With HSE06@PBE, we obtain for In$_{5}$AlP$_{6}$ [Cm] (uniaxially strained by -3% along [001]) a calculated lowest direct bandgap of 1.617 eV.
Calculations on MnRhNiSn [F-43m] with DFT (PBE) yield a magnetization M of 1.1 μB/atom. As measured, MnRhNiSn (L2_1 Heusler, Fm-3m) has a saturation moment per atom of 1.01 μB.
With DFT (PBEsol), we obtain for Ni$_{8}$CO [P4/mmm] (ferromagnetic (110) planes stacked antiferromagnetically) an electronic DOS in a window of about ±0.2 eV centered on the Fermi energy of 1.341 states/eV per atom, a DOS spin polarization near E$_{F}$ of -41.39 %, a largest on-site spin moment of 0.643 Bohr magnetons and a ΔE relative to the ferromagnetic (FM) start of 0.00 meV per Ni atom.
Calculations on SrAgSCl [P4/nmm] with SevenNet-0 (machine-learned potential) yield an incompressibility of 39 GPa.
Calculations on V$_{3}$Ge [Pm-3m] with PET-OMat-S (machine-learned potential) yield a formation energy of -0.2 eV/atom. As measured, V3Ge (cubic, Pm-3n) has a formation enthalpy of -141.2 kJ/mol (298 K).
Calculations on a 2D form of ordered W$_{0.5}$Mo$_{0.5}$Te$_{2}$ (biaxial in-plane strain ε = +0.8%) with DFT (PBEsol) yield a valence band maximum below the vacuum level of 4.9 eV.
With DFT (PBE), we obtain for RuAl$_{5}$Cu [P-6m2] a D$_{calc}$ of 4.681 g/cm³, a mean nearest-neighbor separation of 2.631 angstrom, a length of lattice vector a of 2.879 angstrom, a unit-cell edge length c of 29.59 angstrom and an average of the 12 shortest interatomic distances from the Al site of 2.808 angstrom.
Calculations on Pb4SSe3 [R-3m] (+2% uniaxial strain along [11-20]) with GFN1-xTB (tight binding) yield an energy relative to the unstrained structure of 1.746 meV atom⁻¹ and an axial stress under uniaxial loading (tensile positive) of 1.199 GPa.
Calculations on In$_{2}$YAlN$_{4}$ [Cm] with DFT (PBE) yield an incompressibility of 128 GPa.
Calculations on B2 NiAl [Pm-3m] with r2SCAN meta-GGA yield an electronic DOS in a window of about ±0.2 eV centered on the Fermi energy of 0.400 states/eV per atom and a mean carrier speed at the Fermi energy of 7.551 10⁵ m/s.
Calculations on LaNaOS [P4/nmm] with PBE+D3(BJ) (remark: doubtful; without LO-TO splitting) yield a highest-frequency Γ mode without LO–TO splitting of 561 cm⁻¹.
Calculations on In$_{2}$GaAs$_{2}$Sb [P-3m1] ((0001) biaxial strain, ε = -1.6%) with r2SCAN meta-GGA yield a V/N of 23 Å^3/atom.